Calculated properties

r2SCAN+rVV10 predicts that an inhibitor layer of aniline (bound by aniline + OH* → C6H6N* + H2O) on Cu2O(100) with 5.6 bridging OH per nm² (a model of copper's native oxide) (1.43 nm² cell) (remark: this method missed its lab check on layers' densities and losses) has a reaction energy per molecule for raising the grafting density from 4.2 to 4.9 nm⁻² of 0.27 eV.
optB88-vdW//r2SCAN+rVV10 gives an inhibitor layer of methanethiol (bound by MeSH → CH3S* + ½ H2) on clean W(110) (1.48 nm² cell) (remark: r2SCAN+rVV10 missed its lab check on layers' densities and losses; its electronic state is in doubt) a reaction energy per molecule for raising the grafting density from 4.7 to 6.1 nm⁻² of -1.91 eV, a reaction energy per molecule for raising the grafting density from 6.1 to 6.7 nm⁻² of -0.97 eV, a reaction energy per molecule for raising the grafting density from 6.7 to 7.4 nm⁻² of -1.27 eV, a reaction energy per molecule for raising the grafting density from 7.4 to 8.1 nm⁻² of -0.49 eV and a reaction energy per molecule for raising the grafting density from 8.1 to 8.8 nm⁻² of 0.17 eV.
ωB97M-V//r2SCAN+rVV10 predicts that an inhibitor layer of iodoethane (bound by EtI + H* → C2H5* + HI) on amorphous Al2O3 with 7.2 OH/nm² (1.11 nm² cell) (remark: r2SCAN+rVV10 missed its lab check on layers' densities and losses; one patch of a glass that a learned potential made; the full layer is unfavourable at 200 °C and 100 Pa; the slab has a lower form) has a reaction energy per molecule for raising the grafting density from 3.6 to 4.5 nm⁻² of 0.46 eV and a reaction energy per molecule for raising the grafting density from 4.5 to 5.4 nm⁻² of 0.77 eV.
BEEF-vdW on rev-vdW-DF2 geometries gives an ordered monolayer of the thiol C8H18S (R-SH → RS* + ½ H2, R = octyl) on clean Cu(100) (remark: not checked against measurements; without the metal adatoms that real thiolates bind; a small difference, which magnifies errors) a differential reaction energy per molecule from 3.94 to 4.51 molecules/nm² (negative = favorable) of -1.4 eV and a differential reaction energy per molecule from 4.51 to 5.26 molecules/nm² (negative = favorable) of -0.4 eV.
r2SCAN+rVV10 on rev-vdW-DF2 geometries gives an ordered monolayer of the thiol C8H18S (R-SH → RS* + H*, R = octyl, H* on a surface anion) on bare anatase TiO2(101) (remark: not checked against measurements; a small difference, which magnifies errors; at one density or more, protons moved, so the layer isn't quite the equation's product) a differential reaction energy per molecule from 2.58 to 3.45 molecules/nm² (negative = favorable) of -1.3 eV and a differential reaction energy per molecule from 3.45 to 5.17 molecules/nm² (negative = favorable) of -1.6 eV.
r2SCAN+rVV10 on rev-vdW-DF2 geometries predicts that an ordered monolayer of the phosphonic acid C12H27O3P (R-PO(OH)2 → RPO3* + H2, R = dodecyl) on bare Ru(0001) (remark: not checked against measurements; a small difference, which magnifies errors) has a differential reaction energy per molecule from 3.17 to 3.97 molecules/nm² (negative = favorable) of -3.4 eV and a differential reaction energy per molecule from 3.97 to 4.54 molecules/nm² (negative = favorable) of -3.4 eV.
ωB97M-V//r2SCAN+rVV10 predicts that an inhibitor layer of (diethylamino)trimethylsilane (bound by SiMe3(NEt2) + H* → SiC3H9* + C4H11N) on amorphous HfO2 with 6.7 OH/nm² (1.19 nm² cell) (remark: r2SCAN+rVV10 missed its lab check on layers' densities and losses; one patch of a glass that a learned potential made) has a reaction energy per molecule for raising the grafting density from 0 to 0.8 nm⁻² of -1.05 eV, a reaction energy per molecule for raising the grafting density from 0.8 to 1.7 nm⁻² of -1.14 eV, a reaction energy per molecule for raising the grafting density from 1.7 to 2.5 nm⁻² of -0.80 eV and a reaction energy per molecule for raising the grafting density from 2.5 to 3.3 nm⁻² of -0.60 eV.
rev-vdW-DF2 predicts that an ordered monolayer of the carboxylic acid C19H38O2 (R-COOH → RCOO* + ½ H2, R = octadecyl) on clean Mo(110) (remark: not checked against measurements; a small difference, which magnifies errors; at one density or more, a carboxylate has bent over, and binds through its carbon too) has a differential reaction energy per molecule from 3.58 to 4.09 molecules/nm² (negative = favorable) of -2.9 eV and a differential reaction energy per molecule from 4.09 to 4.77 molecules/nm² (negative = favorable) of -2.8 eV.